Relaxed structures from a DFT study of Ru substituting for Al at the coincidence interface of RuAl(110) with Si-terminated 3C-SiC(111)

They can include metastable forms and reference structures, such as a clean host or a free molecule. Learned potentials proposed many of the starting structures, and made any amorphous part.

A slab (Al77C80Ru79Si80, net moment 13.7 μB), relaxed in r2SCAN with the first 66 atoms held:
316
Lattice="-8.9482 8.4365 0 -5.9655 -12.6547 0 0 0 33.66" pbc="T T F"
Si -3.815 -3.89 14.043
Si -0.074 -0.059 14.044
Si -10.504 2.497 14.022
Si -5.266 -9.76 14.102
Si -7.515 -7.658 14.121
Si -4.512 -6.818 14.068
Si -9.772 -5.571 14.098
Si -6.78 -4.674 14.054
Si -11.979 -3.455 14.092
Si -9.026 -2.583 14.074
Si -6.049 -1.75 14.074
Si -3.044 -0.958 14.117
Si -11.249 -0.465 14.066
Si -8.294 0.38 14.081
Si -5.274 1.254 14.079
Si -2.323 2.077 14.072
Si -7.533 3.328 14.097
Si -4.564 4.195 14.066
Si -9.776 5.386 14.07
Si -6.815 6.277 14.053
C -4.012 -8.504 14.644
C -8.513 -4.281 14.636
C -10.742 -2.168 14.622
C -6.299 4.602 14.642
C -7.003 -9.369 14.675
C -9.242 -7.257 14.709
C -3.278 -5.556 14.661
C -11.516 -5.171 14.701
C -5.529 -3.414 14.696
C -2.553 -2.675 14.686
C -7.768 -1.312 14.749
C -4.812 -0.457 14.726
C -10.011 0.809 14.672
C -7.011 1.589 14.706
C -4.04 2.533 14.726
C -9.258 3.713 14.658
C -8.579 6.693 14.696
C -6.235 -6.356 14.803
C -13.73 -3.068 14.751
C -1.851 0.372 14.762
Ru -6.372 -0.106 16.366
Ru -6.388 -4.475 16.504
Ru -9.369 -4.341 16.546
Ru -3.488 -0.151 16.487
Ru -0.463 -0.214 16.475
Ru -9.481 -8.559 16.567
Ru -6.478 -8.618 16.611
Ru -12.351 -4.352 16.628
Ru -3.326 -4.41 16.563
Ru -9.439 -0.077 16.608
Al -11.008 1.851 16.601
Al -7.975 -6.51 16.725
Al -10.937 -6.439 16.668
Al -4.968 -2.362 16.663
Al -13.923 -2.303 16.742
Al -2.024 -2.256 16.685
Al -10.909 -2.214 16.676
Al -7.884 -2.237 16.699
Ru -12.575 -0.149 16.739
Al -7.847 1.945 16.654
Al -4.851 2.02 16.721
Ru -6.439 4.141 16.685
Al -7.944 6.161 16.658
Al -7.885 -10.7 16.758
Al -4.991 -6.472 16.762
Ru -9.382 3.953 16.754
Ru -3.33 -5.51 4.942
Si -5.34 -9.693 6.5
Si -7.558 -7.613 6.511
Si -4.525 -6.71 6.53
Si -9.777 -5.509 6.512
Si -6.795 -4.667 6.499
Si -3.813 -3.89 6.533
Si -9.022 -2.553 6.505
Si -6.059 -1.705 6.507
Si -3.099 -0.87 6.51
Si -11.3 -0.407 6.484
Si -0.133 -0.042 6.506
Si -8.305 0.407 6.5
Si -5.322 1.244 6.513
Si -2.345 2.081 6.513
Si -10.625 2.529 6.53
Si -7.57 3.343 6.503
Si -4.574 4.193 6.514
Si -9.822 5.445 6.493
Si -6.84 6.286 6.507
Si -12.04 -3.391 6.843
C -7.062 -9.309 7.129
C -4.08 -8.449 7.103
C -9.293 -7.197 7.131
C -6.295 -6.361 7.107
C -11.535 -5.096 7.096
C -8.538 -4.247 7.119
C -5.551 -3.405 7.104
C -13.782 -2.977 7.085
C -2.598 -2.57 7.107
C -10.781 -2.126 7.081
C -7.797 -1.289 7.123
C -4.821 -0.446 7.133
C -1.844 0.388 7.133
C -10.046 0.83 7.098
C -7.056 1.658 7.124
C -4.071 2.503 7.133
C -9.31 3.754 7.098
C -6.314 4.608 7.117
C -8.563 6.71 7.118
C -3.331 -5.511 7.323
Si -7.054 -9.307 9.03
Si -4.071 -8.461 9.024
Si -9.285 -7.205 9.032
Si -6.299 -6.363 9.027
Si -8.532 -4.254 9.028
Si -5.552 -3.412 9.021
Si -2.586 -2.573 9.023
Si -7.787 -1.296 9.024
Si -4.815 -0.454 9.033
Si -1.841 0.384 9.033
Si -10.04 0.818 9.016
Si -7.052 1.654 9.024
Si -4.067 2.499 9.035
Si -9.299 3.754 9.016
Si -6.312 4.599 9.021
Si -8.558 6.703 9.026
Si -3.326 -5.519 9.122
Si -11.528 -5.101 9.059
Si -13.776 -2.983 9.053
Si -10.773 -2.136 9.052
C -6.555 -11.005 9.645
C -11.028 -6.79 9.641
C -8.037 -5.947 9.65
C -13.272 -4.682 9.639
C -7.286 -2.992 9.641
C -12.514 -1.728 9.636
C -1.339 -1.309 9.65
C -9.525 -0.88 9.628
C -8.786 2.065 9.637
C -5.802 2.913 9.644
C -8.046 5.012 9.638
C -8.781 -8.894 9.658
C -5.8 -8.058 9.653
C -5.07 -5.101 9.671
C -2.068 -4.251 9.67
C -10.273 -3.837 9.65
C -4.313 -2.147 9.651
C -6.545 -0.036 9.654
C -3.565 0.803 9.662
C -11.767 1.21 9.668
Si -13.265 -4.685 11.547
Si -7.284 -2.995 11.546
Si -9.524 -0.885 11.541
Si -8.778 2.058 11.54
Si -5.797 2.917 11.544
Si -8.044 5.001 11.546
Si -6.544 -11.003 11.553
Si -8.778 -8.889 11.564
Si -5.79 -8.065 11.563
Si -11.028 -6.794 11.55
Si -8.032 -5.955 11.558
Si -5.059 -5.11 11.551
Si -2.068 -4.261 11.551
Si -10.27 -3.842 11.569
Si -4.31 -2.156 11.551
Si -12.502 -1.735 11.557
Si -1.335 -1.32 11.555
Si -6.543 -0.034 11.557
Si -3.561 0.801 11.563
Si -11.761 1.202 11.552
C -10.514 2.471 12.139
C -5.282 -9.769 12.173
C -7.514 -7.634 12.194
C -4.549 -6.799 12.169
C -9.773 -5.544 12.177
C -6.784 -4.693 12.166
C -3.811 -3.848 12.151
C -12.014 -3.437 12.167
C -9.008 -2.576 12.161
C -6.04 -1.73 12.174
C -3.068 -0.897 12.199
C -11.249 -0.481 12.151
C -0.092 -0.045 12.158
C -8.276 0.367 12.165
C -5.287 1.23 12.177
C -2.311 2.061 12.174
C -7.528 3.307 12.168
C -4.55 4.178 12.152
C -9.77 5.429 12.167
C -6.808 6.277 12.151
Ru -6.446 -10.722 18.742
Al -7.959 -8.584 18.709
Ru -12.398 -6.48 18.735
Ru -3.459 -6.506 18.74
Ru -9.44 -6.445 18.725
Al -13.894 -4.378 18.743
Al -7.914 -4.359 18.679
Al -4.935 -4.378 18.678
Ru -9.409 -2.261 18.697
Ru -6.423 -2.258 18.671
Ru -12.41 -2.237 18.726
Ru -3.475 -2.239 18.698
Al -10.873 -0.158 18.744
Al -4.963 -0.153 18.698
Al -1.945 -0.173 18.729
Al -7.913 -0.148 18.704
Ru -3.438 1.928 18.738
Ru -9.439 2 18.666
Ru -6.42 1.954 18.691
Ru -9.424 6.146 18.675
Al -5.023 -8.596 18.829
Ru -6.461 -6.478 18.764
Al -10.94 -4.347 18.762
Al -10.987 4.078 18.795
Al -7.884 4.071 18.836
Al -4.9 4.068 18.756
Al -7.924 -10.717 20.847
Al -10.912 -6.478 20.845
Al -7.944 -6.467 20.844
Ru -9.415 -4.361 20.835
Ru -6.436 -4.36 20.812
Ru -3.486 -4.37 20.844
Al -13.897 -2.261 20.848
Al -10.908 -2.257 20.831
Al -7.924 -2.254 20.82
Al -4.956 -2.251 20.827
Al -1.974 -2.266 20.821
Ru -3.459 -0.158 20.835
Ru -0.471 -0.167 20.835
Ru -9.415 -0.142 20.823
Ru -6.441 -0.147 20.814
Al -10.911 1.962 20.833
Al -7.943 1.963 20.804
Al -4.945 1.955 20.837
Al -7.936 6.164 20.821
Ru -9.407 -8.589 20.853
Ru -6.477 -8.595 20.879
Al -4.952 -6.487 20.857
Ru -12.412 -4.375 20.853
Ru -12.402 -0.147 20.857
Ru -9.431 4.066 20.858
Ru -6.418 4.06 20.87
Ru -12.427 -6.493 22.941
Ru -9.407 -6.488 22.947
Al -10.91 -4.373 22.938
Al -7.922 -4.366 22.939
Ru -9.423 -2.261 22.95
Al -10.907 -0.152 22.944
Al -7.935 -0.151 22.935
Al -1.965 -0.156 22.946
Al -4.952 -0.147 22.93
Ru -9.426 1.961 22.946
Ru -6.46 1.969 22.932
Ru -3.442 1.968 22.942
Ru -9.428 6.17 22.944
Ru -6.439 -10.7 22.958
Al -7.956 -8.589 23.015
Al -4.954 -8.59 22.958
Ru -6.442 -6.482 22.957
Ru -3.456 -6.479 22.965
Al -13.906 -4.373 22.955
Al -4.963 -4.371 22.951
Ru -12.402 -2.263 22.959
Ru -6.44 -2.255 22.95
Ru -3.464 -2.262 22.952
Al -10.921 4.067 22.952
Al -7.918 4.065 22.984
Al -4.941 4.068 22.985
Al -10.92 -6.431 24.921
Al -4.952 1.909 24.917
Al -7.905 -6.469 25.048
Ru -12.407 -4.371 25.045
Ru -9.42 -4.372 25.044
Ru -3.457 -4.372 25.038
Al -7.932 -2.26 25.045
Ru -9.425 -0.16 25.045
Ru -6.444 -0.15 25.04
Ru -3.46 -0.151 25.044
Ru -12.408 -0.148 25.041
Al -7.959 1.947 25.037
Al -7.96 6.184 25.045
Al -7.908 -10.705 25.051
Ru -6.452 -8.589 25.065
Al -4.957 -6.477 25.074
Ru -6.442 -4.362 25.052
Al -13.899 -2.259 25.063
Al -10.917 -2.258 25.068
Al -4.947 -2.265 25.066
Al -1.968 -2.263 25.054
Ru -0.479 -0.153 25.058
Al -10.908 1.957 25.071
Ru -9.412 4.067 25.054
Ru -6.397 4.066 25.242
Ru -9.475 -8.586 25.252
Ru -12.275 -6.591 27.039
Ru -9.557 -6.605 27.038
Ru -6.316 2.078 27.032
Ru -3.594 2.07 27.04
Al -4.944 -8.579 27.128
Al -13.847 -4.429 27.13
Al -7.983 -4.425 27.125
Al -4.939 -4.362 27.135
Al -10.904 -4.317 27.103
Al -10.922 -0.161 27.132
Al -4.963 -0.204 27.102
Al -7.884 -0.1 27.117
Al -2.02 -0.09 27.13
Al -10.919 4.059 27.12
Ru -6.416 -10.726 27.164
Al -7.816 -8.606 27.23
Ru -6.446 -6.466 27.171
Ru -3.456 -6.48 27.161
Ru -12.426 -2.264 27.163
Ru -6.474 -2.285 27.152
Ru -3.439 -2.257 27.16
Ru -9.389 -2.239 27.152
Ru -9.416 1.947 27.161
Al -8.051 4.088 27.22
Ru -9.452 6.208 27.157

A slab (Al77C80Ru79Si80, net moment 21.6 μB), relaxed in r2SCAN with the first 66 atoms held:
316
Lattice="-8.9482 8.4365 0 -5.9655 -12.6547 0 0 0 33.66" pbc="T T F"
Si -3.815 -3.89 14.043
Si -0.074 -0.059 14.044
Si -10.504 2.497 14.022
Si -5.266 -9.76 14.102
Si -7.515 -7.658 14.121
Si -4.512 -6.818 14.068
Si -9.772 -5.571 14.098
Si -6.78 -4.674 14.054
Si -11.979 -3.455 14.092
Si -9.026 -2.583 14.074
Si -6.049 -1.75 14.074
Si -3.044 -0.958 14.117
Si -11.249 -0.465 14.066
Si -8.294 0.38 14.081
Si -5.274 1.254 14.079
Si -2.323 2.077 14.072
Si -7.533 3.328 14.097
Si -4.564 4.195 14.066
Si -9.776 5.386 14.07
Si -6.815 6.277 14.053
C -4.012 -8.504 14.644
C -8.513 -4.281 14.636
C -10.742 -2.168 14.622
C -6.299 4.602 14.642
C -7.003 -9.369 14.675
C -9.242 -7.257 14.709
C -3.278 -5.556 14.661
C -11.516 -5.171 14.701
C -5.529 -3.414 14.696
C -2.553 -2.675 14.686
C -7.768 -1.312 14.749
C -4.812 -0.457 14.726
C -10.011 0.809 14.672
C -7.011 1.589 14.706
C -4.04 2.533 14.726
C -9.258 3.713 14.658
C -8.579 6.693 14.696
C -6.235 -6.356 14.803
C -13.73 -3.068 14.751
C -1.851 0.372 14.762
Ru -6.372 -0.106 16.366
Ru -6.388 -4.475 16.504
Ru -9.369 -4.341 16.546
Ru -3.488 -0.151 16.487
Ru -0.463 -0.214 16.475
Ru -9.481 -8.559 16.567
Ru -6.478 -8.618 16.611
Ru -12.351 -4.352 16.628
Ru -3.326 -4.41 16.563
Ru -9.439 -0.077 16.608
Al -11.008 1.851 16.601
Al -7.975 -6.51 16.725
Al -10.937 -6.439 16.668
Al -4.968 -2.362 16.663
Al -13.923 -2.303 16.742
Al -2.024 -2.256 16.685
Al -10.909 -2.214 16.676
Al -7.884 -2.237 16.699
Ru -12.575 -0.149 16.739
Al -7.847 1.945 16.654
Al -4.851 2.02 16.721
Ru -6.439 4.141 16.685
Al -7.944 6.161 16.658
Al -7.885 -10.7 16.758
Al -4.991 -6.472 16.762
Ru -9.382 3.953 16.754
Ru -3.329 -5.514 4.94
Si -5.341 -9.692 6.501
Si -7.558 -7.616 6.51
Si -4.527 -6.71 6.53
Si -9.771 -5.515 6.512
Si -6.8 -4.665 6.497
Si -3.811 -3.893 6.531
Si -9.02 -2.556 6.506
Si -6.058 -1.708 6.505
Si -3.097 -0.872 6.508
Si -11.301 -0.407 6.483
Si -0.133 -0.043 6.506
Si -8.304 0.405 6.501
Si -5.322 1.244 6.513
Si -2.347 2.085 6.513
Si -10.625 2.528 6.529
Si -7.568 3.343 6.503
Si -4.578 4.191 6.513
Si -9.815 5.448 6.49
Si -6.84 6.282 6.507
Si -12.038 -3.392 6.843
C -7.062 -9.31 7.133
C -4.081 -8.45 7.103
C -9.293 -7.202 7.133
C -6.297 -6.36 7.106
C -11.532 -5.098 7.093
C -8.54 -4.248 7.127
C -5.55 -3.407 7.102
C -13.781 -2.977 7.084
C -2.596 -2.572 7.104
C -10.78 -2.127 7.08
C -7.796 -1.29 7.123
C -4.82 -0.447 7.132
C -1.845 0.389 7.131
C -10.045 0.829 7.099
C -7.056 1.657 7.124
C -4.073 2.503 7.136
C -9.31 3.754 7.096
C -6.316 4.607 7.125
C -8.561 6.712 7.123
C -3.331 -5.512 7.322
Si -7.054 -9.308 9.033
Si -4.071 -8.461 9.024
Si -9.286 -7.206 9.034
Si -6.3 -6.363 9.026
Si -8.533 -4.254 9.033
Si -5.552 -3.413 9.02
Si -2.586 -2.574 9.021
Si -7.787 -1.297 9.024
Si -4.815 -0.454 9.031
Si -1.841 0.384 9.032
Si -10.04 0.818 9.016
Si -7.051 1.654 9.024
Si -4.068 2.498 9.038
Si -9.3 3.754 9.015
Si -6.314 4.599 9.025
Si -8.558 6.703 9.029
Si -3.326 -5.519 9.121
Si -11.528 -5.102 9.057
Si -13.776 -2.983 9.052
Si -10.773 -2.136 9.051
C -6.555 -11.006 9.645
C -11.027 -6.79 9.642
C -13.271 -4.682 9.639
C -7.285 -2.992 9.642
C -4.312 -2.148 9.649
C -12.514 -1.728 9.636
C -1.339 -1.309 9.649
C -9.525 -0.88 9.628
C -8.786 2.065 9.637
C -5.802 2.913 9.646
C -8.047 5.012 9.639
C -8.781 -8.895 9.66
C -5.801 -8.058 9.653
C -8.038 -5.947 9.651
C -5.071 -5.101 9.671
C -2.068 -4.251 9.67
C -10.274 -3.837 9.651
C -6.545 -0.036 9.654
C -3.565 0.803 9.661
C -11.767 1.21 9.668
Si -13.264 -4.685 11.547
Si -7.284 -2.996 11.546
Si -9.524 -0.886 11.541
Si -8.778 2.058 11.539
Si -5.798 2.916 11.545
Si -8.045 5.001 11.546
Si -6.544 -11.003 11.553
Si -8.778 -8.89 11.565
Si -5.79 -8.065 11.563
Si -11.028 -6.793 11.551
Si -8.032 -5.955 11.559
Si -5.06 -5.11 11.55
Si -2.068 -4.261 11.55
Si -10.27 -3.842 11.569
Si -4.31 -2.157 11.55
Si -12.502 -1.735 11.556
Si -1.335 -1.32 11.555
Si -6.543 -0.034 11.556
Si -3.561 0.801 11.562
Si -11.761 1.202 11.552
C -10.514 2.471 12.139
C -5.283 -9.769 12.173
C -7.514 -7.634 12.194
C -4.549 -6.799 12.169
C -9.773 -5.544 12.178
C -6.784 -4.694 12.166
C -3.811 -3.848 12.151
C -12.014 -3.437 12.168
C -9.008 -2.576 12.161
C -6.039 -1.73 12.174
C -3.068 -0.898 12.198
C -11.249 -0.481 12.151
C -0.092 -0.046 12.158
C -8.276 0.367 12.164
C -5.287 1.23 12.177
C -2.311 2.06 12.174
C -7.528 3.307 12.168
C -4.55 4.178 12.153
C -9.77 5.429 12.167
C -6.808 6.277 12.151
Ru -6.446 -10.722 18.742
Al -7.959 -8.584 18.709
Ru -12.398 -6.479 18.735
Ru -3.459 -6.506 18.74
Ru -9.44 -6.445 18.724
Al -13.894 -4.378 18.743
Al -7.914 -4.359 18.679
Al -4.935 -4.378 18.678
Ru -9.409 -2.261 18.697
Ru -6.423 -2.258 18.671
Ru -12.41 -2.236 18.726
Ru -3.475 -2.238 18.698
Al -10.873 -0.157 18.744
Al -4.963 -0.153 18.698
Al -1.945 -0.173 18.729
Al -7.913 -0.147 18.704
Ru -3.438 1.928 18.738
Ru -9.439 2 18.666
Ru -6.42 1.954 18.691
Ru -9.424 6.147 18.675
Al -5.023 -8.595 18.829
Ru -6.461 -6.478 18.764
Al -10.94 -4.347 18.762
Al -10.987 4.079 18.795
Al -7.884 4.072 18.836
Al -4.9 4.068 18.756
Al -7.924 -10.716 20.847
Al -10.912 -6.477 20.845
Al -7.944 -6.467 20.844
Ru -9.415 -4.36 20.835
Ru -6.436 -4.359 20.812
Ru -3.486 -4.369 20.844
Al -13.897 -2.261 20.848
Al -10.908 -2.257 20.831
Al -7.924 -2.253 20.82
Al -4.956 -2.251 20.827
Al -1.973 -2.265 20.822
Ru -3.459 -0.158 20.835
Ru -0.471 -0.166 20.835
Ru -9.415 -0.141 20.823
Ru -6.441 -0.146 20.814
Al -10.911 1.962 20.833
Al -7.943 1.964 20.804
Al -4.945 1.955 20.837
Al -7.936 6.165 20.821
Ru -9.407 -8.589 20.853
Ru -6.477 -8.594 20.879
Al -4.951 -6.487 20.857
Ru -12.412 -4.374 20.853
Ru -12.402 -0.147 20.857
Ru -9.431 4.066 20.858
Ru -6.418 4.06 20.87
Ru -12.427 -6.492 22.94
Ru -9.407 -6.488 22.947
Al -10.909 -4.372 22.938
Al -7.922 -4.365 22.939
Al -10.907 -0.151 22.944
Al -1.965 -0.156 22.946
Al -7.935 -0.15 22.935
Al -4.952 -0.147 22.93
Ru -9.426 1.962 22.946
Ru -6.46 1.969 22.932
Ru -3.442 1.969 22.942
Ru -9.428 6.171 22.944
Ru -6.439 -10.699 22.958
Al -7.956 -8.588 23.015
Al -4.954 -8.589 22.958
Ru -6.442 -6.481 22.957
Ru -3.456 -6.478 22.965
Al -13.906 -4.372 22.955
Al -4.963 -4.37 22.951
Ru -12.402 -2.263 22.959
Ru -9.423 -2.261 22.95
Ru -6.44 -2.254 22.95
Ru -3.464 -2.261 22.952
Al -10.921 4.068 22.952
Al -7.918 4.066 22.984
Al -4.941 4.068 22.985
Al -10.92 -6.43 24.921
Al -4.952 1.911 24.916
Al -7.905 -6.468 25.048
Ru -12.407 -4.369 25.045
Ru -9.42 -4.371 25.043
Ru -3.457 -4.371 25.038
Al -7.932 -2.259 25.046
Ru -9.425 -0.159 25.045
Ru -3.46 -0.15 25.043
Ru -12.408 -0.147 25.04
Ru -6.444 -0.149 25.039
Al -7.959 1.948 25.036
Al -7.96 6.185 25.045
Al -7.908 -10.704 25.051
Ru -6.452 -8.588 25.064
Al -4.957 -6.476 25.074
Ru -6.442 -4.361 25.052
Al -13.899 -2.258 25.063
Al -10.917 -2.257 25.069
Al -4.947 -2.264 25.066
Al -1.968 -2.262 25.054
Ru -0.479 -0.152 25.058
Al -10.908 1.958 25.071
Ru -9.412 4.068 25.053
Ru -6.397 4.066 25.242
Ru -9.475 -8.585 25.252
Ru -12.275 -6.589 27.039
Ru -9.557 -6.604 27.037
Ru -6.316 2.079 27.031
Ru -3.594 2.071 27.04
Al -4.944 -8.578 27.128
Al -13.847 -4.428 27.13
Al -7.983 -4.423 27.125
Al -4.939 -4.361 27.134
Al -10.904 -4.315 27.103
Al -10.922 -0.16 27.132
Al -4.963 -0.204 27.102
Al -7.884 -0.1 27.117
Al -2.02 -0.089 27.13
Al -10.919 4.06 27.12
Ru -6.416 -10.725 27.164
Al -7.816 -8.605 27.23
Ru -6.446 -6.465 27.17
Ru -3.456 -6.479 27.161
Ru -12.427 -2.262 27.163
Ru -6.474 -2.284 27.152
Ru -3.438 -2.256 27.16
Ru -9.39 -2.238 27.153
Ru -9.416 1.948 27.161
Al -8.051 4.09 27.22
Ru -9.452 6.209 27.157
